Computed values

| Compound | Space group | Case | Method | Remark | Result | experiment |
|---|---|---|---|---|---|---|
| LaFe3IrSb12 | R-3 | (4-3-11) surface, no spin | DFT (r2SCAN) | - | surface energy 1.14 J/m² | - |
| KSrBiTeO6 | P-1 | temperature: 300, bands: hse06, carriers: holes, doping: 19 | r²SCAN's bands fitted to HSE06's (with spin-orbit coupling) | - | band gap of the bands used, in HSE06 with spin-orbit coupling 2.14 eV | - |
| phosphorus trifluoride | Pnma | - | HSE06+D3 | - | magnetic moment 0.00 μB per atom | - |
| MgFe2PdO6 | Pna21 | (001) surface | r²SCAN+U | may be polar | surface energy 1.05 J/m² | - |
| scandium monosilicide | Pnma | spin-orbit: if heavy | phonons alone in r²SCAN, at 300 K | - | phonon-limited resistivity at 300 K 18.74 μΩ cm; mean free path of electrons at 300 K in r2SCAN, with any correction for spin-orbit coupling 9.6 nm | ScSi (Cmcm): resistivity 30 μΩ cm (293 K) |
| SnBi2 | P-3m1 | - | r²SCAN+rVV10 | - | magnetic moment 0.00 μB per atom | - |
| P2S3 | P21/c | temperature: 300 | r²SCAN+rVV10 | - | share of the heat-carrying phonons' scattering that is by four-phonon collisions at 300 K by the Boltzmann equation in r2SCAN 8.0 %; free path beyond which half of the heat is carried at 300 K by the Boltzmann equation in r2SCAN 10.0 nm | - |
| Ge3P4 | P-43m | - | DFT (r2SCAN) | - | magnetic moment 0.00 μB per atom | - |
| TlScTe2 | R-3m | - | r²SCAN+rVV10 | - | formation energy -1.08 eV per atom | - |
| CsBaSb | P63/mmc | temperature: 300 | hybrid DFT (HSE06) | - | lattice thermal conductivity along c at 300 K by the Boltzmann equation in HSE06 0.66 W/(m K) | - |
| Ta5AlSb2 | I4/mcm | (101)-oriented surface | r²SCAN+rVV10 | - | surface energy 1.95 J/m² | - |
| Bi2FeScO6 | P21 | - | r²SCAN+U, an upper bound | - | barrier to reversing the polarisation 13.2 meV per atom | - |
| Li2In3Ge3 | P-6m2 | - | DFT (r2SCAN) | - | density 5.19 g/cm³; cohesive energy 2.96 eV/atom; states at Fermi level 0.24 per eV per atom | - |
| Cu11Zn3GeS15 | Cm | - | DFT (r2SCAN) | - | least plasma energy over polarisations 1.36 eV; ratio of the second-greatest to the greatest of the three principal plasma energies 0.99; share of sunlight that a flat surface absorbs 45 %; transmittance of daylight through a film 200 nm thick 22 %; plasmonic quality −ε1/ε2 at 555 nm 0.00; reflectance at 555 nm 4 % | - |
| LiZrPtIn | F-43m | temperature: 300 | DFT (r2SCAN) | - | lattice thermal conductivity along c at 300 K by the Boltzmann equation in r2SCAN 8.74 W/(m K) | - |
| D011 nickel trialuminide | - | - | DFT (r2SCAN) | - | density 4.05 g/cm³; energy above competing phases -12 meV/atom; cohesive energy 4.27 eV/atom; states at Fermi level 0.26 per eV per atom | density 3.95 g/cm³ (ε) |